First-principles data

Within PBEsol, P42/nmc-phase Hf0.5Zr0.5O2 whose cation sites are 6.25% Ca and whose O sites are 3.12% vacant, the vacancies compensating the dopant (+2% biaxial strain relative to the polar phase's (001) plane, lowest-energy orientation for this phase, one Hf15Zr15Ca2O62 SQS cell) (remark: the same calculation in r2SCAN+rVV10 missed its lab check; the tetragonal cell is distorted, and is tetragonal only on average) is found to have a mean static dielectric constant at fixed strain of 34.6, a static ε^S_33 in the film frame, with the fourfold axis in the film plane of 41.4, a lowest principal low-frequency permittivity at constant strain, electronic plus ionic of 26.3, an intermediate principal static κ at fixed strain of 32.7 and a highest principal component of the static clamped-strain permittivity of 44.9.

polar orthorhombic (Pca21) Hf0.5Zr0.5O2 ((101) film at +3% biaxial strain, one quasi-random Hf16Zr16O64 cell) was studied in PBEsol (remark: not checked against measurements), where its mean static dielectric constant at fixed strain equals 30.1, its static dielectric constant perpendicular to the film plane at constant strain equals 26.8, its ε_∞ (mean) equals 5.32, its static k value along the long a-axis at fixed strain equals 22.3, its clamped static relative permittivity along b equals 34.1 and its static dielectric tensor component ε_33 at fixed strain, with 3 along the polar axis c equals 33.8.

Within r2SCAN+rVV10, monoclinic (P21/c) Hf0.5Zr0.5O2 with Lu on 6.25% of the cation sites and compensating vacancies on 1.56% of the O sites (clamped to the polar phase's (001) plane at -2% biaxial strain, in its own lowest orientation, one quasi-random Hf15Zr15Lu2O63 cell) (remark: not checked against measurements) is found to have a mean static dielectric constant at fixed strain of 17.3, a clamped out-of-plane static dielectric constant with the long axis normal to the film and the 2-fold axis in-plane of 15.1, an ε_∞ (mean) of 4.70, a lowest principal low-frequency permittivity at constant strain, electronic plus ionic of 14.8, an intermediate principal static κ at fixed strain of 18.3 and a highest principal component of the static clamped-strain permittivity of 18.8.

polar orthorhombic (Pca2_1) ZrO2, Gd on 12.5% of cation sites, Si on 6.25% of cation sites, compensating O vacancies on 3.12% of O sites (fully relaxed, single Zr26Gd4Si2O62 SQS) was studied in HSE06 (remark: the polar phase is strongly distorted), where its mean static dielectric constant at fixed strain equals 30.7, its static k value along the long a-axis at fixed strain equals 23.2, its clamped static relative permittivity along b equals 28.1 and its static dielectric tensor component ε_33 at fixed strain, with 3 along the polar axis c equals 40.8.

TiO2:Mg,Ta (rutile, 2 Mg_Ti + 4 Ta_Ti in 12 f.u.) (lowest arrangement found, stress-free, space group Cmmm, the ideal rutile cell's axes a ≤ b, single domain at 0 K and fixed strain) was studied in PBEsol (remark: the same calculation in r2SCAN+rVV10 missed its lab check; undoped rutile TiO2 comes out much too soft), where its mean static dielectric constant ε_0 equals 191, its ε_s along a equals 211, its zero-frequency dielectric constant for E ∥ b equals 211 and its static permittivity ε_c equals 150.

Within PBEsol, polar orthorhombic (Pca2_1) HfO2, Al on 6.25% of cation sites, compensating O vacancies on 1.56% of O sites, uncompensated O vacancies on 3.12% of O sites (fully relaxed, single Hf30Al2O61 SQS) (remark: not checked against measurements) is found to have a mean static dielectric constant at fixed strain of 22.7, an ε_∞ (mean) of 5.52, a static k value along the long a-axis at fixed strain of 20.1, a clamped static relative permittivity along b of 24.4 and a static dielectric tensor component ε_33 at fixed strain, with 3 along the polar axis c of 23.4.

Gd-doped monoclinic ZrO2 (P21/c) with Gd on 6.25% of cation sites and charge-compensating vacancies on 1.56% of O sites (-1% biaxial strain relative to the polar phase's (001) plane, lowest-energy orientation for this phase, one Zr30Gd2O63 SQS cell) was studied in PBEsol (remark: not checked against measurements), where its mean static dielectric constant at fixed strain equals 19.7, its clamped out-of-plane static dielectric constant with the long axis normal to the film and the 2-fold axis in-plane equals 16.8, its ε_∞ (mean) equals 5.23, its lowest principal low-frequency permittivity at constant strain, electronic plus ionic equals 16.6, its intermediate principal static κ at fixed strain equals 20.7 and its highest principal component of the static clamped-strain permittivity equals 21.7.

Within PBEsol, polar orthorhombic (Pca21) Hf0.5Zr0.5O2 with Al on 3.12% of the cation sites and Ta on 3.12% of the cation sites (stress-free, one quasi-random Hf15Zr15AlTaO64 cell) is found to have a mean static dielectric constant at fixed strain of 24.6, a static k value along the long a-axis at fixed strain of 21.2, a clamped static relative permittivity along b of 27.1 and a static dielectric tensor component ε_33 at fixed strain, with 3 along the polar axis c of 25.5.